Simulation summary

SrCaAg2 (P4/mmm), (110) surface, 8.0 Å film | HLE17 (remark: doubtful) | density of states within about 0.2 eV of the Fermi level: 0.783 states/eV per atom